First-principles data

Compound; Symmetry; Theory; Remark; Calculated excitonic binding energy entering the optical bandgap [eV]
indium aluminum phosphide InAl2P3; #36; the Wannier-Mott model (on r2SCAN's masses and permittivity); by the Wannier-Mott model; 0.03